First-principles data

vacuum-separated HfO2 (-111) slab containing 2 cation layers and constructed from the monoclinic structure (space group P21/c), exchange of one O for 2 F on both faces, 4 per face per 44 Å² cell / r2SCAN+rVV10 (remark: not checked against measurements; it may have no barrier to the lower form; only metastable) / mean bond length of F bound to 3 cations (inside the film) 2.33 Å / mean Bader charge of F bound to 3 cations (inside the film) -0.80 e
a free-standing (101) film of 8 cation layers cut from tetragonal (P42/nmc) ZrO2, indexed on a 3.6 × 3.6 × 5.2 Å cell, with 4 × (O replaced by 2 F) on each face per 45 Å² cell / r2SCAN+rVV10 (remark: not checked against measurements; it may have no barrier to the lower form; only metastable) / mean bond length of F bound to 3 cations (inside the film) 2.30 Å / mean Bader charge of F bound to 3 cations (inside the film) -0.81 e